amorphous InGaZnO4, O atom (bonded to 2 In and 2 Zn; 3.44 Å from the defect) at interstitial H (charge -1; as a hydroxyl; nearest metals Zn at 2.4 Å, Zn at 2.6 Å, In at 2.8 Å, In at 2.8 Å and In at 2.9 Å)
functional: r²SCAN
remark: such values missed their lab check; a learned potential made the glass; it may ionize in a larger cell; metals trap two of the electrons, and in HSE06 such forms are almost never as stable as charge +1
¹⁷O C_Q: -1.91 MHz
asymmetry parameter η of the electric field gradient tensor: 0.80

a-In-Zn-O (cation ratio In:Zn = 2:1), O atom (bonded to 2 In and 1 Zn; 3.29 Å from the defect) at an O vacancy holding one H (charge +1; as H on metal; the missing O was bonded to 3 In; nearest metals In at 1.8 Å, In at 2.1 Å, In at 3.5 Å, In at 3.6 Å and In at 3.6 Å)
functional: LAK on r2SCAN geometries
remark: such values missed their lab check; a learned potential made the glass; includes a lasting rearrangement of the glass
¹⁷O C_Q: 4.64 MHz

amorphous In-Ga-Zn oxide (In:Ga:Zn = 4:2:3), O atom (bonded to 1 In, 1 Ga and 1 Zn at 1.80 to 2.14 Å), defect-free, quenched sample 1
functional: LAK on r2SCAN geometries
remark: such values missed their lab check; a learned potential made the glass
¹⁷O C_Q: -3.24 MHz

non-crystalline In–Ga–Zn oxide with [In]:[Ga]:[Zn] = 2:1:1, O atom (bonded to 2 In and 2 Zn; 3.26 Å from the defect) at interstitial H (charge +1; as a hydroxyl; nearest metals Zn at 2.3 Å, Ga at 2.4 Å, Zn at 2.9 Å, Zn at 3.0 Å and In at 3.0 Å)
functional: LAK on r2SCAN geometries
remark: such values missed their lab check; a learned potential made the glass; the structure isn't a minimum in HSE06
¹⁷O C_Q: -1.03 MHz

non-crystalline In–Ga–Zn oxide with [In]:[Ga]:[Zn] = 3:1:2, O atom (bonded to 1 In, 1 Ga and 1 Zn at 1.87 to 2.09 Å), pristine structure from quench run 5
functional: r²SCAN
remark: such values missed their lab check; a learned potential made the glass
¹⁷O C_Q: 3.79 MHz
asymmetry parameter η of the electric field gradient tensor: 0.34

non-crystalline In–Ga–Zn oxide with [In]:[Ga]:[Zn] = 10:1:1, O atom (bonded to 3 In and 1 Ga; 3.32 Å from the defect) at interstitial H (charge -1; as H on metal; nearest metals In at 1.8 Å, In at 1.9 Å, Ga at 3.1 Å, Ga at 3.3 Å and In at 3.3 Å)
functional: LAK on r2SCAN geometries
remark: such values missed their lab check; a learned potential made the glass; usually not the lowest form at this charge; includes a lasting rearrangement of the glass
¹⁷O C_Q: -2.43 MHz

a-In-Zn-O (cation ratio In:Zn = 1:5), O atom (bonded to 1 In and 3 Zn; 3.03 Å from the defect) at an O vacancy holding one H (charge -1; as H on metal; the missing O was bonded to 3 In; nearest metals In at 2.1 Å, In at 2.1 Å, In at 2.3 Å, In at 3.5 Å and Zn at 3.5 Å)
functional: LAK on r2SCAN geometries
remark: such values missed their lab check; a learned potential made the glass; it may ionize in a larger cell; metals trap two of the electrons, and in HSE06 such forms are almost never as stable as charge +1; the sign means little, as η is near 1
¹⁷O C_Q: -1.35 MHz

a-In-Ga-O (cation ratio In:Ga = 1:5), O atom (bonded to 2 In and 2 Ga; 3.90 Å from the defect) at interstitial H (charge +1; as a hydroxyl; nearest metals In at 2.4 Å, Ga at 2.5 Å, In at 2.6 Å, Ga at 3.0 Å and Ga at 3.4 Å)
functional: HSE06 on r2SCAN geometries
remark: such values missed their lab check; a learned potential made the glass
¹⁷O C_Q: 2.81 MHz

non-crystalline In–Ga–Zn oxide with [In]:[Ga]:[Zn] = 3:2:1, O atom (bonded to 1 In and 2 Ga at 1.86 to 2.17 Å), pristine structure from quench run 1
functional: r²SCAN
remark: such values missed their lab check; a learned potential made the glass
¹⁷O C_Q: 5.15 MHz
asymmetry parameter η of the electric field gradient tensor: 0.53

amorphous In-Zn oxide (In:Zn = 1:3), O atom (bonded to 2 In and 2 Zn at 1.93 to 2.24 Å), defect-free, quenched sample 3
functional: r²SCAN
remark: such values missed their lab check; a learned potential made the glass
¹⁷O C_Q: 1.57 MHz
asymmetry parameter η of the electric field gradient tensor: 0.61

non-crystalline In–Ga–Zn oxide with [In]:[Ga]:[Zn] = 1:1:4, O atom (bonded to 1 In and 3 Zn; 3.81 Å from the defect) at an O vacancy (charge 0; the missing O was bonded to 4 Zn; nearest metals Zn at 1.7 Å, Zn at 1.9 Å, Zn at 1.9 Å, Zn at 3.0 Å and In at 3.4 Å)
functional: r²SCAN
remark: such values missed their lab check; a learned potential made the glass
¹⁷O C_Q: -2.91 MHz
asymmetry parameter η of the electric field gradient tensor: 0.59

a-In-Ga-O (cation ratio In:Ga = 3:1), O atom (bonded to 3 In; 3.41 Å from the defect) at an O vacancy (charge +2; the missing O was bonded to 3 In and 1 Ga; nearest metals Ga at 1.9 Å, In at 2.3 Å, In at 2.5 Å, In at 2.5 Å and In at 3.4 Å)
functional: HSE06 on r2SCAN geometries
remark: such values missed their lab check; a learned potential made the glass; includes a lasting rearrangement of the glass
¹⁷O C_Q: 6.46 MHz